Calculated properties

Q: What does hybrid DFT (HSE06) give for Cs2K2ZnBi2 (R-3m)?
A: The calculated Eg (direct) is 1.150 eV.

Task: estimate the GW (G0W0 from r2SCAN) result for BiLi2Rb4Sb (Amm2).
Answer: calculated Eg 1.36 eV

Task: estimate the PET-MAD-S 1.6 (machine-learned potential) result for AsGe2Hg2P3 (C2) (remark: without LO-TO splitting).
Answer: highest phonon wavenumber at q = 0 (without LO–TO splitting) 359 cm^-1

Q: What does AM05 give for MgVO3 (Cmcm) (-2% uniaxial strain along [001])?
A: The total magnetic moment per atom is 0.20 Bohr magnetons per atom.

Task: estimate the DFT (r2SCAN) result for Hf4ScTi (Amm2) (-1.2% biaxial strain in the (100) plane).
Answer: longest center-to-vertex distance in the Hf coordination polyhedron 3.193 Å and (100) out-of-plane strain 0.833 %

Task: estimate the hybrid DFT (HSE06) result for Cd3MgSe4 (P3m1).
Answer: cell volume per atom 28.3 Å3/atom

Q: What does DFT (LDA) give for GaSc3Zn2 (P-3m1) (+1.6% biaxial strain in the (0001) plane, other dimensions held)?
A: The DOS within ~0.2 eV of EF is 0.846 states/eV per atom.

Q: What does OFR2 give for Sr3CaTa2O9 (P-3m1)?
A: The E_form is -3.10 eV/atom.

Q: What does DFT (r2SCAN) give for Ge2MoSn (Pmc21) (on the lattice of SnPbGe2) (remark: without LO-TO splitting)?
A: The highest phonon wavenumber at q = 0 (without LO–TO splitting) is 222 cm^-1.

Q: What does PET-OMAD-S (machine-learned potential) give for ScTi5 (P-62m)?
A: The C44 is 37.66 GPa, the Poisson's ratio νH in the Hill approximation is 0.304, the longitudinal sound velocity vl (polycrystalline) is 5.688 km s⁻¹, the transverse elastic wave velocity in the polycrystal is 3.018 km s⁻¹ and the Debye temperature from elastic constants is 385.4 K.

Q: What does rVV10 give for Al2Ge (P63/mmc)?
A: The E_form is 0.18 eV/atom.

Task: estimate the SCAN result for Pd2PtV (P4/mmm) (remark: doubtful: it includes the strain energy of another functional's geometry).
Answer: energy relative to the composition-weighted average of VPt3 and VPd3 in their Pm-3m forms -37.20 meV per atom

Task: estimate the DFT (r2SCAN) result for HfO8TiZr2 (P-42m) (-0.5% biaxial strain in the (100) plane).
Answer: cell length c 5.037 Å, density 6.891 g/cm³, mean nearest-neighbour distance 1.990 Å, shortest Zr–neighbor distance in the first coordination shell 2.093 Å, longest center-to-vertex distance in the Zr coordination polyhedron 2.333 Å and (100) out-of-plane strain 0.386 %

Q: What does PET-OMat-S (machine-learned potential) give for AlBa3Ga2La3Si3 (C2) (on the lattice of Ca3La3AlGa2Si3)?
A: The minimum optical phonon frequency ω_min at the Γ point (imaginary modes negative) is 61.23 cm^-1.

Q: What does HSEsol give for Co2MnPb3 (Cmmm)?
A: The total magnetic moment per atom is 1.26 Bohr magnetons per atom.

Q: What does r2SCAN+rVV10 give for SrFe2SiP (I4mm)?
A: The E_form is -0.47 eV/atom.

Task: estimate the DFT (PBEsol) result for Sr2MnO2Cl2 (I4/mmm) (+1.6% uniaxial strain along [001], other dimensions held).
Answer: DOS within ~0.2 eV of EF 0.322 states/eV per atom, spin polarization around the Fermi energy -71.89 %, maximum site-projected spin moment 3.481 Bohr magnetons, strain energy Es 0.938 meV per atom and uniaxial stress (+ tensile, − compressive) 1.020 GPa

Task: estimate the MACE-MPA-0+D3(BJ) (machine-learned potential) result for Cl2Se2Th (C2/m) (+1.5% biaxial strain in the (001) plane).
Answer: strain energy Es 2.885 meV per atom and mean biaxial stress (tension positive) 1.055 GPa

Q: What does hybrid DFT (HSE06) give for Bi2Fe (Pnnm) (remark: doubtful: the cell isn't fully relaxed)?
A: The minimum optical phonon frequency ω_min at the Γ point (imaginary modes negative) is -83.16 cm^-1.

Task: estimate the optPBE-vdW result for BaLa2Au (P4mm).
Answer: DOS within ~0.2 eV of EF 1.360 states/eV per atom and average vF 2.622 10⁵ m/s

Q: What does EAM (force field) give for Mo3Co (Pm-3n)?
A: The longitudinal sound velocity vl (polycrystalline) is 5.937 km s⁻¹, the transverse elastic wave velocity in the polycrystal is 3.187 km s⁻¹ and the Debye temperature from elastic constants is 426.5 K.

Task: estimate the HSEsol result for MgNi2P2Y (P-3m1).
Answer: calculated Eg 0.00 eV

Q: What does AM05 give for Cd2PbS3 (Imm2) (remark: doubtful)?
A: The hole effective mass (harmonic mean over directions) is 1.240 mₑ.

Q: What does r2SCANh give for Al6Ge5 (R-3c)?
A: The calculated Eg (direct) is 1.323 eV.

Task: estimate the DFT (PBEsol) result for MgNSbSr2 (P4/mmm).
Answer: Debye temperature from elastic constants 350.4 K

Task: estimate the r2SCAN-L result for Ta2Mo2GeSi (P4mm).
Answer: cell volume per atom 16.0 Å3/atom

Q: What does hybrid DFT (HSE06) give for Ba2Lu2O5 (P4/mmm)?
A: The calculated Eg is 3.43 eV.

Task: estimate the DFT (LDA) result for RbNa2Sc3Te6 (Cm).
Answer: hole effective mass (harmonic mean over directions) 0.262 mₑ

Task: estimate the DFT (r2SCAN) result for C3Si2Ti (I-4m2) (-0.75% uniaxial strain along [001]).
Answer: cell volume per atom 11.2 Å3/atom

Task: estimate the PET-OMat-S (machine-learned potential) result for MoTaW6 (Cmmm) (remark: without LO-TO splitting).
Answer: highest phonon wavenumber at q = 0 (without LO–TO splitting) 228 cm^-1

Q: What does DFT (PBEsol) give for V4CN (C2/m)?
A: The minimum optical phonon frequency ω_min at the Γ point (imaginary modes negative) is 220.9 cm^-1, the electron-phonon mass enhancement parameter λ is 0.299 and the 300 K electron mean free path is 6.929 nm.

Q: What does DFT (LDA) give for AlCaSiZn2 (Imm2)?
A: The DOS within ~0.2 eV of EF is 0.190 states/eV per atom.